DFT results

CdSb [Pbca], (001) surface, 4.3 Å film
functional: PBEsol
CBM depth below vacuum: 3.52 eV

orthorhombic LaScO3 [Pnma], (100) surface, 8.6 Å film
functional: PBEsol
avg. NN distance rNN: 2.106 Å
vertical distance between the film's topmost and bottommost nuclei: 7.476 Å
shortest interatomic distance: 1.986 Å

Pt2SSeTe2 [Pm], As substituting for S, 12.5% As
functional: PBE
density of states N(E) averaged over approximately EF ± 0.4 eV: 0.290 states/eV per atom

Y2AlSi2 [Immm], Ga substituting for Si, 16.7% Ga
functional: r2SCAN
remark: doubtful: the k-mesh, or the interpolation on it, may be too coarse
length of lattice vector b: 5.747 Å
⟨dNN⟩ (dopant site, 3-fold coordination): 2.564 Å
atomic volume change ΔΩ/Ω0: 1.262 %